DFT results

crystal  space group  method  volume [Å³ per atom]
NbP$_{2}$  Immm  MS0  16.2